Relaxed structures from a DFT study of Te on O's site in In2O3 (Ia-3)

They can include metastable forms and reference structures, such as a clean host or a free molecule. Learned potentials proposed many of the starting structures, and made any amorphous part.

A periodic cell (In64O95Te, charge +5, net moment 1 μB), relaxed in HSE06:
160
Lattice="0 -10.157 -10.157 0 -10.157 10.157 -10.157 0 10.157" pbc="T T T"
In -2.24 -10.154 -7.642
In -0.02 -7.627 -7.289
O -0.999 -11.608 -6.363
O -1.448 -8.82 -6.076
In -2.56 -12.363 -5.103
In -0.007 -10.114 -5.126
In -5.044 -10.138 -5.033
O -3.644 -8.813 -4.103
O -1.459 -13.881 -3.982
O -4.09 -11.623 -3.755
O -0.952 -6.473 -3.751
O -1.285 -10.991 -3.525
In -2.297 -15.325 -2.61
In -2.99 -10.225 -2.614
In -2.186 -5.072 -2.551
In -5.11 -12.686 -2.2
O -3.691 -14.274 -1.438
O -6.399 -11.111 -1.421
O -3.825 -8.746 -1.347
O -0.961 -3.726 -1.334
O -0.943 -12.948 -1.087
O -1.423 -16.421 -1.002
O -3.663 -11.494 -0.96
O -1.315 -6.62 -1.008
Te -0.492 -11.177 -0.499
In -7.622 -12.368 0.012
In -5.068 -10.161 0.027
In -5.069 -5.073 0.005
In -0.002 -5.098 0.023
In -2.531 -2.88 -0.002
In -2.786 -13.138 0.101
In -2.567 -7.863 0.13
O -6.484 -8.825 0.945
O -3.657 -16.587 0.966
O -3.661 -6.36 1.004
O -1.425 -1.345 0.993
O -1.635 -11.603 1.062
O -1.04 -18.882 1.317
O -6.037 -11.592 1.34
O -4.123 -3.61 1.34
O -1.397 -14.322 1.363
O -4.206 -13.896 1.408
O -8.826 -11.16 1.415
O -3.739 -9.15 1.447
O -1.018 -8.722 1.351
O -6.427 -6.044 1.408
O -1.338 -4.139 1.422
In -5.122 -7.602 2.211
In -0.006 -2.552 2.215
In -0.125 -12.848 2.286
In -7.284 -10.171 2.524
In -2.905 -15.277 2.582
In -2.239 -10.114 2.61
In -2.916 -5.028 2.551
In -5.102 -12.692 2.917
In -5.071 -2.56 2.9
In -0.135 -7.471 3.043
O -8.827 -9.174 3.624
O -3.764 -0.955 3.647
O -1.335 -16.203 3.65
O -6.418 -14.296 3.67
O -0.974 -11.564 3.709
O -3.732 -11.135 3.67
O -6.061 -8.751 3.72
O -4.123 -6.494 3.723
O -1.401 -5.962 3.731
O -6.436 -4.085 3.654
O -4.112 -16.663 3.763
O -9.201 -13.849 3.754
O -3.648 -13.886 4.108
O -6.498 -11.503 4.097
O -1.401 -8.79 4.135
O -8.748 -6.415 4.096
O -3.662 -3.739 4.129
In -7.584 -13.05 5.049
In -7.607 -7.948 5.02
In -5.117 -5.091 5.047
In -2.522 -17.43 5.072
In -10.155 -15.234 5.114
In -5.047 -15.208 5.109
In -2.551 -12.354 5.109
In -5.08 -10.17 5.065
In -2.605 -7.284 5.079
In -7.626 -2.886 5.096
O -8.724 -11.47 5.953
O -3.659 -8.833 6.04
O -6.524 -6.42 6.037
O -6.457 -16.538 6.087
O -1.411 -13.881 6.052
O -6.053 -13.798 6.43
O -4.103 -11.569 6.428
O -9.168 -8.728 6.413
O -0.991 -6.513 6.407
O -6.026 -3.637 6.403
O -6.373 -19.315 6.547
O -3.699 -16.215 6.501
O -8.807 -14.285 6.49
O -1.332 -11.119 6.501
O -6.413 -9.179 6.467
O -3.791 -6.073 6.46
O -8.813 -4.089 6.492
In -10.098 -12.696 7.034
In -5.085 -7.649 7.226
In -5.009 -17.751 7.308
In -0.002 -12.699 7.287
In -7.908 -10.139 7.543
In -7.247 -15.24 7.627
In -2.879 -10.152 7.62
In -7.228 -5.009 7.559
In -9.96 -7.432 7.848
In -10.138 -17.765 7.919
In -5.04 -12.704 7.948
O -9.038 -11.682 8.621
O -8.819 -16.174 8.741
O -3.715 -14.278 8.745
O -1.356 -9.107 8.717
O -5.957 -6.439 8.742
O -8.735 -5.946 8.744
O -6.009 -16.699 8.832
O -6.438 -11.133 8.753
O -4.142 -8.727 8.819
O -9.183 -1.425 8.813
O -8.753 -18.96 9.127
O -8.779 -8.742 9.122
O -6.47 -13.925 9.174
O -3.669 -11.493 9.201
O -6.468 -3.728 9.192
In -7.454 -7.106 10.013
In -7.599 -17.458 10.135
In -7.554 -12.443 10.125
In -5.115 -10.16 10.13
In -0.013 -10.152 10.147
In -2.564 -7.938 10.129
In -5.068 -5.089 10.149
In -10.123 -15.321 10.242
O -8.791 -13.854 11.142
O -9.293 -11.182 11.068
O -6.81 -8.879 11.112
In -9.119 -9.024 11.174
O -8.719 -3.816 11.156
O -9.158 -16.695 11.506
O -9.189 -6.721 11.466
O -6.208 -11.584 11.555
O -3.879 -9.188 11.587
O -6.411 -6.08 11.571
In -5.067 -7.581 12.386
In -7.94 -15.263 12.714
In -7.939 -5.094 12.718
In -7.051 -10.183 12.887
O -8.909 -9.332 13.357
O -9.176 -13.821 13.894
O -6.058 -8.673 13.951
O -8.74 -6.463 14.269
O -6.435 -11.513 14.364
In -10.155 -15.223 15.226
In -10.155 -10.187 15.225
In -7.549 -7.882 15.318
O -8.725 -11.475 16.184
O -9.151 -8.719 16.452
In -7.945 -10.164 17.768

A periodic cell (In64O95Te, charge +6), relaxed in HSE06:
160
Lattice="0 -10.157 -10.157 0 -10.157 10.157 -10.157 0 10.157" pbc="T T T"
In -2.244 -10.065 -7.476
O -1.007 -11.547 -6.505
O -1.397 -8.805 -5.973
In -2.538 -12.355 -5.061
In -5.064 -10.162 -5.082
O -1.411 -13.882 -4.109
O -3.67 -8.825 -4.103
O -4.093 -11.574 -3.737
O -1.319 -11.131 -3.662
O -0.979 -6.503 -3.741
In -2.221 -15.187 -2.562
In -2.255 -5.148 -2.61
In -2.85 -10.142 -2.541
In -0.094 -17.699 -2.294
In -5.032 -12.713 -2.212
O -3.727 -14.255 -1.413
O -6.444 -11.161 -1.43
O -1.324 -9.116 -1.409
O -0.878 -3.313 -1.379
O -0.948 -13.842 -1.33
O -4.089 -8.717 -1.341
O -1.45 -16.607 -1.008
O -3.644 -11.487 -0.975
O -1.419 -6.259 -0.976
In -5.072 -15.234 -0.001
In -0.032 -15.25 0.03
In -2.531 -13.025 0.015
In -7.511 -12.367 0.043
In -5.039 -10.139 -0.021
In -2.513 -7.92 -0.007
In -2.745 -3.131 0.033
Te -9.765 -9.744 0.472
O -0.977 -0.963 0.797
O -6.597 -8.841 0.864
O -3.635 -6.383 0.943
O -3.669 -16.591 0.972
O -1.408 -11.485 1.017
O -4.114 -13.816 1.329
O -6.035 -11.537 1.339
O -1.349 -14.262 1.437
O -3.755 -9.152 1.425
O -0.974 -8.716 1.358
O -1.385 -3.956 1.367
O -4.211 -3.715 1.36
O -0.95 -18.836 1.507
O -6.398 -6.051 1.471
O -8.764 -11.075 1.576
In -0.009 -12.683 2.215
In -5.036 -7.599 2.19
In -2.899 -15.241 2.526
In -2.206 -10.134 2.543
In -7.18 -10.117 2.6
In -2.899 -5.072 2.561
In -5.097 -12.729 2.857
In -5.097 -2.526 2.908
In -10.118 -7.561 3.017
O -6.446 -14.269 3.642
O -3.752 -11.132 3.636
O -1.335 -6.015 3.607
O -6.409 -4.114 3.636
O -4.113 -16.678 3.719
O -1.369 -16.222 3.656
O -9.185 -13.826 3.738
O -8.801 -9.179 3.666
O -6.046 -8.691 3.704
O -4.109 -6.474 3.72
O -3.751 -0.97 3.655
O -0.991 -11.581 3.856
O -3.7 -13.928 4.085
O -6.505 -11.523 4.091
O -1.422 -8.804 4.139
O -8.687 -6.405 4.106
O -3.656 -3.715 4.091
In -5.122 -15.283 5.035
In -0.011 -15.312 5.01
In -2.617 -12.404 4.999
In -5.141 -10.161 4.994
In -2.557 -7.227 5.02
In -7.566 -2.938 5.022
In -2.577 -17.446 5.082
In -7.63 -13.06 5.084
In -10.123 -10.164 5.113
In -0.031 -10.122 5.102
In -7.608 -7.955 5.107
In -5.07 -5.065 5.074
In -0.009 -5.063 5.065
O -3.746 -8.766 5.915
O -1.493 -13.936 5.996
O -6.489 -6.417 6.038
O -6.509 -16.623 6.058
O -8.715 -11.519 6.064
O -6.089 -13.881 6.385
O -4.17 -11.65 6.373
O -9.15 -8.729 6.434
O -1.009 -6.493 6.362
O -8.757 -4.255 6.396
O -6.052 -3.656 6.422
O -6.426 -19.361 6.472
O -3.779 -16.226 6.475
O -8.837 -14.314 6.537
O -6.388 -9.207 6.505
O -3.731 -6.043 6.485
O -1.386 -11.05 6.736
In -5.098 -7.567 7.244
In -5.077 -17.798 7.276
In -10.136 -12.698 7.302
In -3.222 -10.104 7.385
In -7.309 -15.305 7.593
In -7.924 -10.156 7.637
In -7.224 -5.105 7.625
In -5.17 -12.786 7.888
In -10.123 -7.596 7.956
O -3.767 -14.282 8.669
O -6.272 -11.151 8.728
O -8.808 -6.007 8.739
O -6.069 -16.674 8.815
O -8.806 -16.46 8.763
O -9.123 -11.561 8.829
In -1.161 -11.325 8.843
O -4.01 -8.764 8.761
O -6.025 -6.521 8.821
O -0.971 -9.178 9.068
O -9.171 -0.914 9.07
O -6.535 -13.934 9.166
O -3.305 -11.484 9.22
O -8.712 -8.8 9.194
O -6.496 -3.739 9.176
In -5.133 -15.282 10.144
In -7.608 -12.368 10.178
In -5.06 -10.157 10.193
In -10.137 -10.137 10.172
In -2.56 -7.925 10.172
In -7.61 -7.27 10.163
In -10.108 -5.037 10.154
In -7.558 -17.328 10.257
O -8.738 -13.917 11.122
O -6.466 -8.819 11.122
O -8.762 -3.641 11.112
O -9.199 -16.674 11.51
O -6.021 -11.582 11.492
O -3.667 -9.202 11.538
O -9.197 -6.448 11.503
O -8.804 -11.133 11.604
O -6.433 -6.045 11.565
In -5.104 -7.607 12.351
In -10.128 -2.544 12.403
In -7.964 -15.204 12.697
In -7.279 -10.157 12.708
In -7.959 -5.099 12.708
In -10.155 -7.605 13.04
O -9.209 -13.805 13.903
O -8.82 -9.198 13.896
O -6.049 -8.751 13.877
O -6.522 -11.495 14.285
O -8.751 -6.439 14.278
In -7.598 -7.963 15.214
O -8.793 -11.599 16.24
O -9.174 -8.832 16.773
In -10.091 -12.968 17.104
In -7.857 -10.302 17.628

A periodic cell (In64O95Te, charge +4), relaxed in HSE06:
160
Lattice="0 -10.157 -10.157 0 -10.157 10.157 -10.157 0 10.157" pbc="T T T"
In -2.26 -10.04 -7.544
O -0.986 -11.544 -6.466
O -1.378 -8.801 -6.037
In -2.524 -12.341 -5.08
In -5.052 -10.155 -5.098
In -0.002 -5.127 -5.118
O -1.41 -13.875 -4.115
O -3.643 -8.819 -4.114
O -4.087 -11.57 -3.748
O -0.971 -6.505 -3.732
O -1.319 -11.129 -3.65
In -2.222 -15.177 -2.57
In -2.211 -5.099 -2.577
In -2.854 -10.148 -2.537
In -0.142 -17.73 -2.297
In -5.034 -12.705 -2.219
O -3.731 -14.247 -1.417
O -6.43 -11.137 -1.425
O -1.333 -9.149 -1.393
O -0.949 -13.818 -1.332
O -4.094 -8.725 -1.342
O -0.97 -3.492 -1.332
O -1.464 -16.544 -1.023
O -3.644 -11.49 -0.982
O -1.432 -6.326 -0.964
In -0.044 -15.262 0.017
In -5.092 -15.22 0.001
In -2.537 -13.03 0.012
In -7.547 -12.388 -0.001
In -5.049 -10.151 -0.015
In -2.521 -7.938 0.004
In -2.671 -3.07 -0.018
Te -9.676 -9.533 0.875
O -6.613 -8.844 0.863
O -3.714 -16.57 0.956
O -1.42 -11.495 1.008
O -3.638 -6.384 0.952
O -0.965 -0.852 1.015
O -1.188 -18.589 1.34
O -4.104 -13.821 1.341
O -5.985 -11.552 1.344
O -4.167 -3.681 1.328
O -1.352 -14.273 1.429
O -3.757 -9.157 1.43
O -0.982 -8.736 1.374
O -1.381 -3.931 1.414
O -8.637 -11.216 1.463
O -6.385 -6.043 1.461
In -0.019 -12.698 2.211
In -5.036 -7.598 2.199
In -2.894 -15.251 2.527
In -2.886 -5.054 2.549
In -7.162 -10.162 2.617
In -2.208 -10.151 2.559
In -5.065 -12.725 2.88
In 0 -7.617 2.895
In -5.077 -2.523 2.883
In -10.126 -7.571 2.988
O -6.43 -14.281 3.646
O -1.338 -6.023 3.607
O -6.402 -4.118 3.621
O -3.728 -0.96 3.64
O -4.103 -16.679 3.72
O -1.356 -16.206 3.668
O -3.731 -11.136 3.683
O -6.016 -8.715 3.702
O -4.104 -6.464 3.721
O -9.176 -13.821 3.755
O -0.998 -11.589 3.815
O -8.741 -9.242 3.778
O -3.668 -13.917 4.113
O -6.473 -11.539 4.126
O -8.704 -6.427 4.1
O -3.653 -3.708 4.086
O -1.423 -8.813 4.157
In -5.096 -15.28 5.043
In -5.109 -10.165 5.042
In -2.562 -7.233 5.031
In -7.57 -2.935 4.998
In -2.547 -17.429 5.085
In -7.621 -13.069 5.088
In -2.565 -12.395 5.074
In -10.126 -10.176 5.123
In -0.034 -10.162 5.112
In -7.616 -7.973 5.116
In -5.069 -5.06 5.072
In -0.009 -5.067 5.063
O -1.424 -13.925 6.026
O -3.741 -8.76 5.951
O -6.501 -6.416 6.027
O -6.494 -16.629 6.059
O -8.71 -11.54 6.084
O -1.006 -6.48 6.348
O -6.084 -13.883 6.383
O -4.122 -11.603 6.442
O -8.757 -4.216 6.408
O -6.046 -3.65 6.41
O -6.41 -19.378 6.473
O -3.749 -16.21 6.493
O -8.835 -14.325 6.544
O -6.417 -9.211 6.5
O -9.178 -8.74 6.467
O -3.743 -6.037 6.491
O -1.302 -11.146 6.725
In -5.13 -7.573 7.244
In -5.06 -17.797 7.269
In -10.134 -12.7 7.302
In -3.093 -10.046 7.458
In -7.307 -15.317 7.594
In -7.939 -10.159 7.644
In -7.247 -5.094 7.617
In -5.17 -12.776 7.873
In -10.144 -7.604 7.976
O -1.491 -9.062 8.555
O -8.809 -16.492 8.747
O -3.794 -14.245 8.667
O -6.291 -11.177 8.728
O -8.824 -6.014 8.739
O -9.134 -1.51 8.66
O -6.045 -16.664 8.812
O -9.131 -11.564 8.838
O -4.216 -8.767 8.778
O -6.059 -6.493 8.814
In -0.935 -11.029 9.012
O -6.55 -13.944 9.158
O -8.723 -8.81 9.207
O -6.485 -3.734 9.163
O -3.123 -11.383 9.286
In -5.105 -15.253 10.14
In -2.675 -7.895 10.065
In -7.534 -17.318 10.236
In -7.618 -12.382 10.174
In -10.144 -10.148 10.183
In -5.108 -10.145 10.193
In -7.634 -7.262 10.166
In -10.14 -5.034 10.153
O -8.748 -13.928 11.104
O -6.533 -8.821 11.145
O -8.751 -3.708 11.134
O -9.183 -16.661 11.498
O -6.04 -11.595 11.478
O -9.22 -6.468 11.508
O -8.815 -11.148 11.612
O -3.769 -9.192 11.553
O -6.447 -6.047 11.568
In -5.121 -7.609 12.352
In -10.108 -2.533 12.409
In -7.966 -15.216 12.691
In -7.294 -10.16 12.718
In -7.966 -5.1 12.706
O -9.198 -13.831 13.873
O -8.828 -9.195 13.9
O -6.058 -8.742 13.891
O -6.481 -11.501 14.252
O -8.745 -6.44 14.289
In -7.608 -7.978 15.239
O -8.751 -11.584 16.078
O -9.156 -8.851 16.796
In -10.047 -12.893 17.248
In -7.861 -10.38 17.58

A periodic cell (In64O95Te, charge +5, net moment 1 μB), relaxed in HSE06:
160
Lattice="0 -10.157 -10.157 0 -10.157 10.157 -10.157 0 10.157" pbc="T T T"
In -2.213 -10.199 -7.585
O -0.968 -11.578 -6.441
O -1.416 -8.82 -6.086
In -0.003 -15.22 -5.089
In -2.536 -12.358 -5.052
In -5.036 -10.151 -5.105
O -1.403 -13.879 -4.101
O -3.643 -8.817 -4.109
O -4.092 -11.567 -3.735
O -1.328 -11.124 -3.652
O -0.978 -6.503 -3.746
In -2.221 -15.182 -2.56
In -2.229 -5.093 -2.571
In -2.858 -10.146 -2.531
In -0.123 -17.715 -2.313
In -5.029 -12.714 -2.216
O -3.726 -14.254 -1.406
O -6.431 -11.135 -1.437
O -1.333 -9.143 -1.397
O -0.95 -13.839 -1.33
O -4.106 -8.729 -1.343
O -0.957 -3.376 -1.313
O -1.436 -16.594 -0.988
O -3.658 -11.494 -0.964
O -1.428 -6.321 -0.99
In -0.031 -15.25 0.026
In -5.085 -15.224 0.003
In -2.532 -13.026 0.018
In -7.568 -12.393 -0.041
In -5.067 -10.154 -0.018
In -2.526 -7.939 -0.006
In -2.699 -3.055 0.128
Te -9.533 -9.506 0.4
O -6.641 -8.848 0.858
O -3.672 -16.573 0.963
O -1.409 -11.49 1.011
O -3.659 -6.424 0.958
O -1.46 -1.426 0.97
O -4.123 -13.801 1.338
O -6.131 -11.558 1.34
O -0.802 -18.958 1.407
O -1.352 -14.265 1.433
O -8.878 -10.931 1.448
O -3.78 -9.183 1.424
O -0.987 -8.724 1.372
O -1.381 -4.169 1.413
O -4.195 -3.729 1.394
O -6.392 -6.042 1.478
In -0.009 -12.687 2.213
In -5.042 -7.611 2.201
In -0.091 -2.621 2.231
In -2.899 -15.227 2.536
In -7.184 -10.139 2.62
In -2.212 -10.149 2.553
In -2.905 -5.119 2.579
In -5.098 -12.718 2.87
In -5.088 -2.536 2.91
In -10.128 -7.56 3.029
O -3.757 -11.138 3.64
O -6.408 -4.124 3.641
O -3.732 -0.987 3.65
O -4.104 -16.662 3.722
O -1.357 -16.207 3.657
O -6.44 -14.265 3.662
O -9.191 -13.823 3.733
O -8.793 -9.189 3.658
O -6.039 -8.71 3.707
O -4.119 -6.496 3.741
O -1.338 -6.055 3.651
O -1.002 -11.587 3.83
O -3.677 -13.91 4.103
O -6.505 -11.519 4.108
O -8.702 -6.406 4.122
O -3.647 -3.732 4.112
O -1.419 -8.825 4.158
In -0.014 -15.27 5.049
In -5.113 -10.168 5.035
In -2.558 -7.244 5.043
In -7.57 -2.937 5.007
In -2.557 -17.441 5.073
In -5.094 -15.257 5.06
In -7.624 -13.06 5.099
In -2.582 -12.393 5.056
In -10.143 -10.169 5.099
In -0.028 -10.151 5.105
In -7.616 -7.962 5.105
In -5.068 -5.065 5.086
O -1.434 -13.912 6.041
O -3.731 -8.766 5.952
O -6.503 -6.414 6.035
O -6.492 -16.608 6.062
O -8.724 -11.519 6.063
O -6.053 -13.841 6.411
O -4.118 -11.59 6.387
O -9.18 -8.737 6.423
O -1.012 -6.473 6.371
O -8.763 -4.2 6.426
O -6.048 -3.65 6.419
O -6.402 -19.357 6.451
O -3.75 -16.205 6.491
O -8.822 -14.309 6.539
O -6.42 -9.202 6.486
O -3.738 -6.043 6.504
O -1.308 -11.13 6.771
In -5.129 -7.574 7.242
In -5.055 -17.784 7.267
In -10.138 -12.692 7.301
In -3.08 -10.049 7.446
In -7.278 -15.274 7.599
In -7.941 -10.162 7.634
In -7.246 -5.098 7.618
In -5.093 -12.732 7.923
In -10.143 -7.601 7.958
O -3.745 -14.259 8.735
O -6.328 -11.157 8.727
O -1.367 -9.141 8.743
O -8.823 -6.006 8.744
O -9.132 -1.357 8.746
O -6.04 -16.652 8.812
O -8.807 -16.466 8.753
O -9.146 -11.564 8.834
O -4.155 -8.74 8.759
O -6.051 -6.496 8.819
In -1.092 -11.254 9.062
O -6.517 -13.927 9.176
O -3.403 -11.459 9.152
O -8.72 -8.798 9.192
O -6.489 -3.739 9.163
In -5.092 -15.256 10.147
In -2.654 -7.909 10.067
In -7.518 -17.277 10.234
In -7.604 -12.369 10.168
In -5.057 -10.169 10.166
In -10.14 -10.141 10.178
In -7.611 -7.269 10.166
In -10.143 -5.059 10.155
O -8.737 -13.932 11.113
O -6.454 -8.816 11.127
O -8.788 -3.608 11.135
O -9.208 -16.7 11.513
O -6.011 -11.583 11.487
O -3.619 -9.176 11.516
O -9.184 -6.456 11.512
O -8.799 -11.139 11.605
O -6.431 -6.035 11.574
In -5.085 -7.605 12.348
In -7.969 -15.213 12.706
In -7.267 -10.157 12.705
In -7.96 -5.085 12.712
In -10.151 -7.613 13.052
O -9.204 -13.822 13.883
O -8.81 -9.19 13.897
O -6.032 -8.743 13.873
O -6.49 -11.497 14.268
O -8.74 -6.434 14.289
In -7.584 -7.957 15.217
O -8.762 -11.583 16.1
O -9.155 -8.842 16.797
In -10.047 -12.871 17.241
In -7.834 -10.365 17.543

A periodic cell (In64O95Te, charge +3, net moment 1 μB), relaxed in HSE06:
160
Lattice="0 -10.157 -10.157 0 -10.157 10.157 -10.157 0 10.157" pbc="T T T"
In -2.208 -10.187 -7.611
O -0.964 -11.57 -6.455
O -1.421 -8.817 -6.091
In -2.533 -12.352 -5.068
In -5.034 -10.151 -5.108
O -1.409 -13.876 -4.105
O -3.646 -8.818 -4.108
O -4.088 -11.569 -3.738
O -1.328 -11.12 -3.665
O -0.982 -6.507 -3.743
In -2.22 -15.184 -2.559
In -2.226 -5.092 -2.557
In -2.852 -10.145 -2.536
In -0.137 -17.723 -2.302
In -5.027 -12.708 -2.213
O -3.726 -14.253 -1.408
O -6.407 -11.116 -1.423
O -1.325 -9.154 -1.4
O -0.954 -13.828 -1.334
O -4.086 -8.73 -1.343
O -0.977 -3.434 -1.312
O -1.446 -16.573 -0.982
O -3.64 -11.496 -0.969
O -1.423 -6.346 -0.986
In -5.085 -15.224 0.002
In -0.029 -15.239 0.022
In -2.529 -13.028 0.02
In -7.563 -12.394 -0.036
In -5.034 -10.156 -0.004
In -2.513 -7.944 0.002
In -5.1 -5.105 -0.004
In -2.683 -3.023 0.085
Te -9.489 -9.448 0.426
O -6.49 -8.814 0.916
O -3.676 -16.572 0.963
O -1.409 -11.49 1.014
O -3.655 -6.426 0.959
O -1.489 -1.429 0.958
O -4.121 -13.804 1.339
O -6.101 -11.568 1.338
O -0.843 -18.897 1.383
O -1.357 -14.26 1.436
O -8.833 -10.964 1.441
O -3.726 -9.187 1.43
O -0.963 -8.725 1.376
O -1.375 -4.158 1.415
O -4.18 -3.719 1.377
O -6.402 -6.037 1.478
In -0.01 -12.683 2.214
In -5.035 -7.622 2.196
In -0.077 -2.601 2.211
In -2.902 -15.23 2.536
In -2.197 -10.154 2.564
In -7.176 -10.135 2.604
In -2.898 -5.112 2.565
In -5.096 -12.72 2.875
In -5.079 -2.535 2.894
In -10.135 -7.552 3.005
O -3.755 -11.143 3.644
O -8.796 -9.184 3.645
O -6.404 -4.12 3.638
O -3.726 -0.98 3.642
O -4.111 -16.663 3.726
O -1.365 -16.206 3.66
O -6.439 -14.27 3.667
O -9.194 -13.816 3.735
O -6.036 -8.711 3.724
O -4.115 -6.495 3.737
O -1.339 -6.059 3.651
O -1.005 -11.59 3.835
O -3.68 -13.915 4.106
O -6.507 -11.519 4.108
O -8.707 -6.41 4.126
O -3.646 -3.731 4.106
O -1.417 -8.827 4.167
In -0.014 -15.276 5.046
In -5.112 -10.169 5.04
In -2.561 -7.251 5.05
In -7.571 -2.937 5.002
In -2.559 -17.442 5.074
In -5.097 -15.259 5.073
In -7.624 -13.061 5.101
In -2.582 -12.399 5.065
In -10.143 -10.163 5.082
In -0.034 -10.157 5.127
In -7.617 -7.962 5.098
In -5.066 -5.066 5.081
In -0.005 -5.061 5.065
O -1.437 -13.925 6.031
O -3.735 -8.775 5.963
O -6.501 -6.412 6.033
O -6.497 -16.612 6.075
O -8.729 -11.517 6.057
O -6.059 -13.844 6.421
O -4.12 -11.6 6.383
O -9.186 -8.736 6.417
O -1.008 -6.471 6.37
O -8.76 -4.213 6.411
O -6.044 -3.646 6.417
O -6.401 -19.37 6.456
O -3.751 -16.212 6.498
O -8.827 -14.308 6.542
O -6.43 -9.203 6.485
O -3.74 -6.043 6.503
O -1.285 -11.152 6.802
In -5.136 -7.58 7.243
In -5.062 -17.789 7.283
In -10.144 -12.689 7.294
In -3.092 -10.07 7.476
In -7.291 -15.283 7.62
In -7.952 -10.16 7.628
In -7.248 -5.091 7.617
In -5.096 -12.729 7.939
In -10.144 -7.602 7.957
O -1.502 -9.09 8.618
O -3.759 -14.276 8.731
O -6.368 -11.161 8.724
O -8.823 -6.005 8.741
O -9.064 -1.544 8.652
O -6.059 -16.675 8.83
O -8.818 -16.463 8.767
O -9.166 -11.56 8.831
O -4.218 -8.738 8.774
O -6.058 -6.487 8.817
In -0.939 -11.127 9.101
O -6.526 -13.931 9.182
O -3.493 -11.465 9.158
O -8.719 -8.795 9.187
O -6.477 -3.737 9.162
In -2.668 -7.913 10.053
In -10.151 -5.051 10.15
In -7.615 -12.362 10.162
In -5.076 -10.177 10.164
In -10.139 -10.139 10.179
In -7.615 -7.266 10.167
In -7.544 -17.324 10.27
O -8.747 -13.899 11.11
O -6.474 -8.816 11.136
O -8.772 -3.63 11.141
O -9.215 -16.617 11.544
O -6.029 -11.584 11.49
O -3.644 -9.17 11.521
O -9.185 -6.458 11.511
O -8.806 -11.126 11.609
O -6.43 -6.034 11.576
In -5.088 -7.609 12.348
In -7.972 -15.201 12.701
In -7.274 -10.155 12.713
In -7.964 -5.081 12.709
In -10.144 -7.613 13.057
O -9.206 -13.822 13.879
O -8.814 -9.19 13.908
O -6.037 -8.739 13.88
O -6.479 -11.498 14.263
O -8.736 -6.432 14.293
In -7.591 -7.964 15.234
O -8.76 -11.586 16.064
O -9.152 -8.858 16.814
In -10.054 -12.893 17.253
In -7.831 -10.401 17.541
